Q: What does HSE06 ΔSCF on r2SCAN geometries give for an O atom (of a hydroxyl; neighbours Zn at 1.98 Å (which has 4 O), In at 2.31 Å (5 O), In at 2.49 Å (5 O); H at 0.978 Å; 0.98 Å from the defect) at interstitial H (charge -1; as a hydroxyl; nearest metals Zn at 2.4 Å, In at 2.5 Å, Zn at 2.7 Å, In at 2.9 Å and In at 3.0 Å) in a-InGaZnO (In:Ga:Zn = 2:1:2) (remark: a learned potential made the glass; it may ionize in a larger cell; metals trap two of the electrons, and in HSE06 such forms are almost never as stable as charge +1; without the cell's charged background, about 0.2 eV higher per unit of positive charge)?
A: The O 1s BE shift vs. mean O BE of the defect-free film is 0.92 eV.

Task: estimate the HSE06 ΔSCF result for an O atom (bonded to 1 C at 1.13 Å; bonded to the added C; 2.2 Å into the amorphous SiO2 from the interface) at interstitial C (charge +1; spin moment 1 μB; 1.1 Å into the amorphous SiO2 from the interface) in a stack of SiO$_{2}$ on a 4H-SiC(1$\bar{1}$00) substrate (remark: atoms' shifts narrowly missed their lab check; one small model of the interface; the mean of any spin-split line; includes a wider rearrangement of the stack; atoms move off their sites).
Answer: oxygen 1s binding energy minus its average over the interior of the amorphous SiO$_{2}$ lacking the defect 2.63 eV

Task: estimate the HSE06 ΔSCF result for an O atom (bonded to 2 Ga at 1.86 to 1.93 Å and 1 Hf at 2.09 Å; 2.9 Å from the defect's centre; 0.7 Å into the amorphous InGa3Zn2O8 from the interface) at a Ga vacancy with added 2 H (charge -1; 2.9 Å into the amorphous InGa3Zn2O8 from the interface) in a stack of amorphous HfO2 on amorphous InGa3Zn2O8 (remark: atoms' shifts narrowly missed their lab check; one small model of the interface; includes a wider rearrangement of the stack).
Answer: oxygen 1s binding energy minus its average over the interior of the amorphous InGa$_{3}$Zn$_{2}$O$_{8}$ lacking the defect -0.06 eV

Task: estimate the HSE06 ΔSCF result for an O atom (bonded to 1 Si at 1.66 Å and 1 P at 1.66 Å with an angle of 151°; bonded to the added P; 0.1 Å into the Si0.5Ge0.5 from the Si0.5Ge0.5/SiO2 interface at the channel's upper face) at a Si dangling bond (backed by one Ge, one O and one Si) with P in place of the Si (charge 0; 0.5 Å into the Si0.5Ge0.5 from the Si0.5Ge0.5/SiO2 interface at the channel's upper face) in a stack of HfO$_{2}$/SiO$_{2}$ on Si$_{0.5}$Ge$_{0.5}$(001) pseudomorphically strained to Si (remark: atoms' shifts narrowly missed their lab check; one small model of the interface; the alloy is an ordered stand-in).
Answer: O 1s CLS vs. the same atom with the defect absent 0.09 eV

Q: What does r2SCAN ΔSCF on HSE06 geometries give for an added O atom (bonded to 1 H at 0.96 Å and 1 Si at 1.68 Å with an angle of 109°; 0.9 Å into the Si from the interface) at a Si dangling bond (backed by three Si, a centre of the Pb family) with added OH (charge 0; 0.7 Å into the Si from the interface) in a stack of Si$_{4}$O$_{5}$N$_{2}$/Si(001) interface (remark: atoms' shifts narrowly missed their lab check; one small model of the interface; includes this model's interface dipole)?
A: The oxygen 1s binding energy minus its average over the interior of the amorphous Si$_{4}$O$_{5}$N$_{2}$ lacking the defect is -0.96 eV.

Q: What does r2SCAN ΔSCF give for an O atom (neighbours Ga at 1.85 Å (which has 4 O), In at 2.08 Å (5 O), In at 2.19 Å (6 O); 2.56 Å from the defect) at interstitial H (charge -1; as H on metal; nearest metals Ga at 1.5 Å, Ga at 2.8 Å, Ga at 3.0 Å, Ga at 3.3 Å and In at 3.4 Å) in amorphous In-Ga oxide (In:Ga = 1:2) (remark: not checked against measurements; a learned potential made the glass; usually not the lowest form at this charge; without the cell's charged background, about 0.2 eV higher per unit of positive charge)?
A: The O 1s BE shift vs. mean O BE of the defect-free film is -0.55 eV.

Task: estimate the r2SCAN ΔSCF result for an O atom (neighbours Ga at 1.83 Å (which has 5 O), Ga at 1.85 Å (5 O), In at 2.35 Å (7 O)) in a-InGaZnO (In:Ga:Zn = 1:4:1) (defect-free quenched configuration #5) (remark: not checked against measurements; a learned potential made the glass).
Answer: O 1s BE shift vs. mean O BE of the defect-free film -0.76 eV

Task: estimate the r2SCAN ΔSCF result for an O atom (neighbours Ga at 1.78 Å (which has 4 O), Ga at 1.79 Å (4 O); 2.94 Å from the defect) at interstitial H (charge -1; as H on metal; nearest metals Ga at 1.5 Å, Ga at 2.7 Å, Ga at 2.8 Å, Ga at 3.2 Å and Zn at 3.3 Å) in low-density non-crystalline InGaZnO$_{4}$ (mass density 5.53 g/cm³) (remark: not checked against measurements; a learned potential made the glass; usually not the lowest form at this charge; includes a lasting rearrangement of the glass; without the cell's charged background, about 0.2 eV higher per unit of positive charge).
Answer: O 1s BE shift vs. mean O BE of the defect-free film -0.85 eV

Q: What does r2SCAN ΔSCF on HSE06 geometries give for an O atom (bonded to 3 Al at 1.78 to 2.05 Å; 2.3 Å from the defect's centre; 3.4 Å into the amorphous Al2O3 from the interface at the Ga face (0001) of Al0.25Ga0.75N) at an O vacancy (charge 0; 2.7 Å into the amorphous Al2O3 from the interface at the Ga face (0001) of Al0.25Ga0.75N) in a stack of Al$_{0.25}$Ga$_{0.75}$N(0001)–Al$_{2}$O$_{3}$ interface structure (remark: atoms' shifts narrowly missed their lab check; one small model of the interface; the glass has partly ordered; atoms move off their sites)?
A: The oxygen 1s binding energy minus its average over the interior of the amorphous Al$_{2}$O$_{3}$ lacking the defect is -0.50 eV.

Task: estimate the r2SCAN ΔSCF on r2SCAN+rVV10 geometries result for an O atom (in C3H9O5Si; bonded to 2 O) of the adsorbed product of the step O-SiMe(OMe)2* + O3 → O-Si(OMe)2(OOOMe)* (earlier: SiMe(OMe)3 binds at O-H and loses OMe as MeOH) on α-cristobalite SiO2(101) with 4.9 single silanols per nm² (coverage 0.61 per nm²) (remark: not checked against measurements; the product may have lower forms; less sure, as electrons probably drifted into a level that the hole pulls down).
Answer: ΔBE O 1s (ref. O bonded to 2 O in gas-phase O$_{3}$) -6.57 eV and ΔBE_fs(O 1s) relative to O bonded to 2 O in gas-phase O$_{3}$ -2.23 eV

Task: estimate the PBEsol ΔSCF on HSE06 geometries result for an O atom (bonded to 1 H at 0.96 Å and 3 Ga at 2.02 to 2.10 Å; bonded to the added H; 1.4 Å into the β-Ga2O3 from the interface) at an O vacancy with added 2 H (charge +2; 0.6 Å into the amorphous Al2O3 from the interface) in a stack of amorphous Al2O3 on β-Ga2O3(-201) (remark: atoms' shifts narrowly missed their lab check; one small model of the interface; the glass has partly ordered; atoms move off their sites).
Answer: E$_{B}$ shift of O 1s referenced to the mean line in β-Ga$_{2}$O$_{3}$ without the defect 1.82 eV, initial-state part of the O 1s shift (relative to the mean line inside the β-Ga2O3 without the defect) 1.14 eV and final-state (screening) part of the O 1s shift (relative to the mean line inside the β-Ga2O3 without the defect) 0.68 eV

Q: What does PBEsol ΔSCF on r2SCAN geometries give for an O atom (bonded to 3 Al at 1.76 to 2.01 Å; 3.5 Å from the defect's centre; 3.5 Å into the amorphous Al2O3 from the electrode's outer plane) at La on Al's site (2.4 Å into the amorphous Al2O3 from the electrode's outer plane) in a stack of amorphous Al$_{2}$O$_{3}$ layer between (110)-oriented molybdenum electrodes with an additional 6.2 oxygen atoms per square nanometre (remark: atoms' shifts narrowly missed their lab check; one small model of the interface; the stack has a lower, rebuilt form; the shift's zero is unsure by a few tenths of an eV)?
A: The E$_{B}$(O 1s) − ⟨E$_{B}$⟩(O 1s in defect-free amorphous Al$_{2}$O$_{3}$, 3–5.5 Å from the metal) is -0.06 eV, the O 1s binding energy shift due to initial-state effects, taking as reference the mean line 3 to 5.5 Å from the metal in the defect-free amorphous Al$_{2}$O$_{3}$ layer is 0.05 eV and the core-hole screening contribution to the O 1s binding energy shift, referenced to the average over sites 3–5.5 Å from the metal in defect-free a-Al$_{2}$O$_{3}$ is -0.11 eV.

Task: estimate the LAK ΔSCF on r2SCAN geometries result for an O atom (neighbours Ga at 1.82 Å (which has 4 O), Ga at 1.90 Å (3 O), Zn at 1.97 Å (4 O); 2.62 Å from the defect) at an O vacancy holding one H (charge +1; as H on metal; the missing O was bonded to 1 Ga and 2 Zn; nearest metals Zn at 1.8 Å, Ga at 1.8 Å, Ga at 2.8 Å, Zn at 2.9 Å and Zn at 3.4 Å) in a-InGaZnO (In:Ga:Zn = 1:3:6) (remark: not checked against measurements; a learned potential made the glass; without the cell's charged background, about 0.2 eV higher per unit of positive charge).
Answer: O 1s BE shift vs. mean O BE of the defect-free film -0.06 eV

Q: What does HSE06 ΔSCF give for an O atom (bonded to 1 Al at 1.79 Å, 1 Ga at 1.80 Å and 1 In at 2.23 Å; 2.4 Å from the defect's centre; 0.4 Å into the amorphous InGaZnO4 from the interface) at an O vacancy (charge +2; 0.2 Å into the amorphous InGaZnO4 from the interface) in a stack of a-Al$_{2}$O$_{3}$ on a-InGaZnO$_{4}$ (remark: atoms' shifts narrowly missed their lab check; one small model of the interface; includes a wider rearrangement of the stack; not converged with the cell's size)?
A: The O 1s CLS vs. the same atom with the defect absent is 0.89 eV.

Task: estimate the LAK ΔSCF on r2SCAN geometries result for an O atom (neighbours In at 2.09 Å (which has 6 O), In at 2.18 Å (5 O), In at 2.23 Å (6 O); 3.17 Å from the defect) at an O vacancy holding one H (charge -1; as H on metal; the missing O was bonded to 2 In and 1 Ga; nearest metals Ga at 1.9 Å, In at 2.3 Å, In at 2.5 Å, In at 3.6 Å and Ga at 3.7 Å) in a-In-Ga-O (cation ratio In:Ga = 1:1) (remark: not checked against measurements; a learned potential made the glass; it may ionize in a larger cell; metals trap two of the electrons, and in HSE06 such forms are almost never as stable as charge +1; without the cell's charged background, about 0.2 eV higher per unit of positive charge).
Answer: O 1s BE shift vs. mean O BE of the defect-free film -1.35 eV

Task: estimate the LAK ΔSCF on r2SCAN geometries result for an O atom (neighbours In at 2.07 Å (which has 5 O), In at 2.12 Å (5 O), In at 2.17 Å (6 O), In at 2.29 Å (5 O); 2.72 Å from the defect) at interstitial H (charge -1; as H on metal; nearest metals In at 1.7 Å, In at 3.1 Å, In at 3.1 Å, In at 3.2 Å and In at 3.5 Å) in In$_{2}$O$_{3}$ (amorphous) (remark: not checked against measurements; a learned potential made the glass; usually not the lowest form at this charge; includes a lasting rearrangement of the glass; without the cell's charged background, about 0.2 eV higher per unit of positive charge).
Answer: O 1s BE shift vs. mean O BE of the defect-free film -0.37 eV

Q: What does PBEsol ΔSCF on r2SCAN+rVV10 geometries give for an O atom (in C5H7O2; bonded to C, and to Si of the surface; one of 2 alike) of reacted acetylacetone (enol) (split into C5H7O2 (on Si) and H (on Si)) on unpassivated Si(111) surface in the 2×2 adatom–rest-atom structure (areal coverage of 0.65 per square nanometer) (remark: not checked against measurements; the real surface's full reconstruction is left out; other products may be lower; less sure, as electrons probably drifted into a level that the hole pulls down)?
A: The O 1s binding energy minus that of O bonded to C in gaseous acetylacetone is 0.25 eV.

Q: What does PBEsol ΔSCF on HSE06 geometries give for an O atom (bonded to 1 H at 0.97 Å and 2 Hf at 2.24 to 2.31 Å; bonded to the added H; 0.3 Å into the amorphous HfO2 from the interface) at an O vacancy with added 2 H (charge +4; 0.5 Å into the amorphous InGaZn4O7 from the interface) in a stack of a-HfO$_{2}$ on a-InGaZn$_{4}$O$_{7}$ (remark: atoms' shifts narrowly missed their lab check; one small model of the interface; includes a wider rearrangement of the stack; an unsure alignment; atoms move off their sites; the passivant doesn't stay bonded at the defect; the defect has rebonded away from its first site)?
A: The O 1s CLS vs. the same atom with the defect absent is 1.98 eV, the contribution of initial-state effects to the oxygen 1s XPS shift compared with the same atom without the defect is 1.41 eV and the final-state contribution to the O 1s core-level shift relative to the same atom without the defect is 0.57 eV.

Q: What does RPBE ΔSCF on r2SCAN+rVV10 geometries give for an O atom (bonded to C and Si, and to Ti of the surface; O-C 1.43 Å, O-Si 1.70 Å, O-surface Ti 2.21 Å) of intact adsorbed Si(OEt)4 on clean TiN(100) surface (areal coverage of 0.86 per square nanometer) (remark: not checked against measurements; the hole is probably overscreened in this small cell)?
A: The core-level O 1s binding-energy shift (relative to O bonded to C and Si in gaseous Si(OEt)4, after adding the adsorbate-free surface's work function) is -1.47 eV.

Q: What does LAK ΔSCF on r2SCAN geometries give for an O atom (neighbours In at 2.19 Å (which has 6 O), In at 2.21 Å (4 O), In at 2.23 Å (6 O), In at 2.23 Å (6 O); 2.85 Å from the defect) at interstitial H (charge -1; as H on metal; nearest metals In at 1.8 Å, In at 3.1 Å, In at 3.4 Å, In at 3.5 Å and In at 3.5 Å) in a-InGaZnO (In:Ga:Zn = 4:1:1) (remark: not checked against measurements; a learned potential made the glass; usually not the lowest form at this charge; without the cell's charged background, about 0.2 eV higher per unit of positive charge)?
A: The O 1s BE shift vs. mean O BE of the defect-free film is -0.43 eV.

Q: What does r2SCAN ΔSCF give for a defect pair of a nitrogen dopant on an oxygen site and a germanium dopant on a lanthanum site (N$_{\mathrm{O}}$–Ge$_{\mathrm{La}}$) in A-type lanthanum oxide (charge 0, on the O site with 4 La at 2.37 to 2.45 Å, atom: O with 1 Ge at 1.81 Å and 3 La at 2.57 to 2.71 Å, 1.8 Å from the defect) (remark: such values missed their lab check)?
A: The O 1s BE shift referenced to the same crystallographic site in the pristine host is 0.83 eV, the O 1s core-level shift with respect to the site-averaged pristine bulk value is 0.96 eV, the O 1s initial-state CLS vs. the equivalent site in defect-free bulk is 0.71 eV and the final-state term of the O 1s CLS (referenced to the equivalent site in the defect-free bulk) is 0.12 eV.

Task: estimate the HSE06 ΔSCF on r2SCAN geometries result for an O atom (neighbours Zn at 2.04 Å (which has 5 O), In at 2.10 Å (5 O), In at 2.18 Å (5 O), In at 2.28 Å (5 O); 2.36 Å from the defect) at an O vacancy (charge +2; the missing O was bonded to 4 In; nearest metals In at 2.3 Å, In at 2.4 Å, In at 2.5 Å, In at 2.6 Å and Ga at 3.5 Å) in a-InGaZnO (In:Ga:Zn = 3:1:2) (remark: not checked against measurements; a learned potential made the glass; without the cell's charged background, about 0.2 eV higher per unit of positive charge).
Answer: O 1s BE shift vs. mean O BE of the defect-free film 0.55 eV

Q: What does HSE06 ΔSCF on r2SCAN geometries give for the O atom (of those within 4 Å) whose 1s level changes most at an O vacancy (charge 0) in a-In-Ga-O (cation ratio In:Ga = 1:5) (remark: not checked against measurements; a learned potential made the glass; some sites include a lasting rearrangement of the glass)?
A: The O 1s core-level shift (CLS) averaged over 32 sites and referenced to the mean O binding energy in the defect-free film is -0.18 eV, the XPS binding-energy shift of O 1s from the oxygen average in the defect-free film (lowest value among 32 sites) is -1.47 eV, the O 1s BE shift vs. the defect-free film's O mean (highest of 32 sites) is 1.04 eV, the 1σ of the O 1s CLS (N = 32 sites) is 0.62 eV, the mean O 1s binding energy of the 4 sites bound to 2 Ga minus that of all O atoms in the defect-free film is -1.14 eV and the mean O 1s binding energy of the 15 sites bound to 3 Ga minus that of all O atoms in the defect-free film is 0.14 eV.

Q: What does r2SCAN ΔSCF on HSE06 geometries give for an O atom (bonded to 2 Si at 1.62 to 1.65 Å with an angle of 146°; 3.3 Å from the defect's centre; 0.7 Å into the amorphous SiO2 from the interface) at a Si dangling bond (backed by two Si and one Ge) with added F (charge 0; 0.3 Å into the Si0.75Ge0.25 from the interface) in a stack of SiO2 on Si0.75Ge0.25(110) strained to Si (remark: atoms' shifts narrowly missed their lab check; one small model of the interface)?
A: The oxygen 1s binding energy minus its average over the interior of the amorphous SiO$_{2}$ lacking the defect is -1.02 eV.